monoclinic Ba10CuZn4W5O30 [C2/m] | HSE06 | theoretical band gap with spin-orbit coupling 3.43 eV
tetragonal Ca5Au4Ga [P4/mmm] | r2SCAN | theoretical band gap with spin-orbit coupling 0.00 eV
monoclinic Ba3Ge2Bi3 [C2/m] | r2SCAN+rVV10 | theoretical band gap with spin-orbit coupling 0.00 eV
TaRh2Pd [P4/mmm] | r2SCAN | theoretical band gap with spin-orbit coupling 0.00 eV
monoclinic CoTe2I [C2/m] | r2SCAN+rVV10 | theoretical band gap with spin-orbit coupling 0.00 eV
monoclinic BaMg3Pb2 [C2/m] | HSE06 | theoretical band gap with spin-orbit coupling 0.00 eV
La4Sb3N2 [C2/m] | r2SCAN+rVV10 | theoretical band gap with spin-orbit coupling 0.00 eV
orthorhombic Ba2YBi2 [Ibam] | r2SCAN+rVV10 | theoretical band gap with spin-orbit coupling 0.00 eV